Computed values

Within r²SCAN on HSE06 geometries, a Ga–S defect pair (GaAs–SAs) in zinc blende gallium(III) arsenide (charge 0, spin 1/2, about C1 symmetry, nucleus: As with 4 Ga at 2.45 to 2.51 Å, 3.95 Å from the atom with the most spin) (remark: sensitive to the k-mesh; the sign means little, as η is near 1) is found to have a CQ(⁷⁵As) of -13.0 MHz.
As substituting for Ga (AsGa) in zinc blende gallium(III) phosphide [F-43m, No. 216] (charge -1, spin 1/2, about C3v symmetry, nucleus: As with 3 P at 2.40 to 2.42 Å, part of the defect and with the most spin) was studied in PBEsol on HSE06 geometries (remark: a mean over unlike nuclei or directions), where its CQ(⁷⁵As) equals -168 MHz and its Voronoi atomic spin population ρ equals 0.263 electrons.
An As–F defect pair (AsN–FN) in hexagonal gallium(III) nitride (charge +1, spin 1/2, about C1 symmetry, nucleus: As with 4 Ga at 2.27 to 2.31 Å, part of the defect, 2.28 Å from the atom with the most spin) was studied in PBEsol on HSE06 geometries (remark: this charge is never the stable one), where its CQ(⁷⁵As) equals 40.8 MHz and its Voronoi atomic spin population ρ equals 0.030 electrons.